Simulation summary

* ordered Mg₀.₅Zn₀.₅O in P3m1, No. 156, ordered P3m1 structure with 50% unlike-atom pairs: HSE06@PBE calculated band gap 3.5 eV [observed: Mg0.5Zn0.5O (alloy): band gap = 4.5 eV (film)]